BeGeN2 in No. 33, (010) slab by DFT (r2SCAN) => E_surf 2.13 J m-2